Computed values

Calculations on ZrGe2O6 (space group P-31m) with r²SCAN+rVV10 yield a ΔE_f of -2.52 eV atom⁻¹. Calculations on PdAuAg4 (space group C2/m) with DFT-PBEsol yield a ΔE_f of -0.07 eV atom⁻¹.